First-principles data

Crystal	Symmetry	Method	Result
triclinic AuSO₄	P1̄, no. 2	r²SCAN+rVV10 shifted to the HSE06 gap	theoretical absorption onset relative to the band gap 0.01 eV; threshold energy for direct absorption of 10 per micrometer 1.23 eV; ideal solar cell efficiency for a 0.5 μm thick absorber with direct absorption only 26.6 %
orthorhombic TeSe	P2₁2₁2₁, no. 19	r²SCAN+rVV10 shifted to the HSE06 gap	theoretical absorption onset relative to the band gap 0.29 eV; threshold energy for direct absorption of 10 per micrometer 1.75 eV; direct optical absorption coefficient α at λ = 589 nm 21 per μm; ideal solar cell efficiency for a 0.5 μm thick absorber with direct absorption only 24.0 %
Ba5Zr2N6	C2/c	r²SCAN shifted to the HSE06 gap	theoretical absorption onset relative to the band gap 0.51 eV; threshold energy for direct absorption of 10 per micrometer 3.12 eV; direct optical absorption coefficient α at λ = 589 nm 0.00 per μm; ideal solar cell efficiency for a 0.5 μm thick absorber with direct absorption only 10.3 %
orthorhombic In₂AuCuS₄	Fmm2, no. 42	r²SCAN shifted to the HSE06 gap	theoretical absorption onset relative to the band gap 0.12 eV; threshold energy for direct absorption of 10 per micrometer 2.67 eV; direct optical absorption coefficient α at λ = 589 nm 4.3 per μm; ideal solar cell efficiency for a 0.5 μm thick absorber with direct absorption only 24.7 %
AgCrTeO6	Cc	r²SCAN shifted to the HSE06 gap	theoretical absorption onset relative to the band gap 0.04 eV; threshold energy for direct absorption of 10 per micrometer 1.91 eV; direct optical absorption coefficient α at λ = 589 nm 47 per μm; ideal solar cell efficiency for a 0.5 μm thick absorber with direct absorption only 24.9 %
monoclinic ScAcTl₂Te₄	P2/m, no. 10	r²SCAN+rVV10 shifted to the HSE06 gap	theoretical absorption onset relative to the band gap 1.06 eV; threshold energy for direct absorption of 10 per micrometer 2.41 eV; direct optical absorption coefficient α at λ = 589 nm 4.4 per μm; ideal solar cell efficiency for a 0.5 μm thick absorber with direct absorption only 9.7 %
tetragonal Cu₂YLaO₂Te₂	P4mm, no. 99	r²SCAN shifted to the HSE06 gap	theoretical absorption onset relative to the band gap 0.42 eV; threshold energy for direct absorption of 10 per micrometer 3.42 eV; direct optical absorption coefficient α at λ = 589 nm 0.00 per μm; ideal solar cell efficiency for a 0.5 μm thick absorber with direct absorption only 11.0 %
tetragonal Cu₂AgCaF₈	I4̄, no. 82	r²SCAN shifted to the HSE06 gap	theoretical absorption onset relative to the band gap 0.23 eV; threshold energy for direct absorption of 10 per micrometer 2.47 eV; direct optical absorption coefficient α at λ = 589 nm 0.00 per μm; ideal solar cell efficiency for a 0.5 μm thick absorber with direct absorption only 12.1 %
monoclinic TaOCl₂	C2/m, no. 12	r²SCAN+rVV10 shifted to the HSE06 gap	theoretical absorption onset relative to the band gap 0.30 eV; threshold energy for direct absorption of 10 per micrometer 3.66 eV; direct optical absorption coefficient α at λ = 589 nm 0.89 per μm; ideal solar cell efficiency for a 0.5 μm thick absorber with direct absorption only 7.8 %
SrGaOsO5	C2/c	r²SCAN shifted to the HSE06 gap	theoretical absorption onset relative to the band gap 0.09 eV; threshold energy for direct absorption of 10 per micrometer 2.64 eV; direct optical absorption coefficient α at λ = 589 nm 0.00 per μm; ideal solar cell efficiency for a 0.5 μm thick absorber with direct absorption only 10.2 %
monoclinic Np₂PaNa₃N₆	C2/m, no. 12	r²SCAN shifted to the HSE06 gap	theoretical absorption onset relative to the band gap 0.13 eV; threshold energy for direct absorption of 10 per micrometer 2.54 eV; direct optical absorption coefficient α at λ = 589 nm 0.00 per μm; ideal solar cell efficiency for a 0.5 μm thick absorber with direct absorption only 13.6 %
monoclinic RuSr₂LiN₄	P2₁/m, no. 11	r²SCAN shifted to the HSE06 gap	theoretical absorption onset relative to the band gap 0.00 eV; threshold energy for direct absorption of 10 per micrometer 0.91 eV; direct optical absorption coefficient α at λ = 589 nm 0.13 per μm; ideal solar cell efficiency for a 0.5 μm thick absorber with direct absorption only 27.5 %
orthorhombic Ba₂Tl₂O₅	Pnma, no. 62	r²SCAN shifted to the HSE06 gap	theoretical absorption onset relative to the band gap 0.39 eV; threshold energy for direct absorption of 10 per micrometer 1.77 eV; direct optical absorption coefficient α at λ = 589 nm 5.3 per μm; ideal solar cell efficiency for a 0.5 μm thick absorber with direct absorption only 21.2 %
monoclinic WCaSbO₆	C2/c, no. 15	r²SCAN+U shifted to the HSE06 gap	theoretical absorption onset relative to the band gap 0.25 eV; threshold energy for direct absorption of 10 per micrometer 2.28 eV; ideal solar cell efficiency for a 0.5 μm thick absorber with direct absorption only 16.9 %
monoclinic NpAg₂Na₂S₄	C2/m, no. 12	r²SCAN shifted to the HSE06 gap	theoretical absorption onset relative to the band gap 0.32 eV; threshold energy for direct absorption of 10 per micrometer 2.75 eV; direct optical absorption coefficient α at λ = 589 nm 0.00 per μm; ideal solar cell efficiency for a 0.5 μm thick absorber with direct absorption only 14.2 %
monoclinic PaTl₂NaSe₄	P2/m, no. 10	r²SCAN+rVV10 shifted to the HSE06 gap	theoretical absorption onset relative to the band gap 0.93 eV; threshold energy for direct absorption of 10 per micrometer 2.88 eV; direct optical absorption coefficient α at λ = 589 nm 0.14 per μm; ideal solar cell efficiency for a 0.5 μm thick absorber with direct absorption only 9.7 %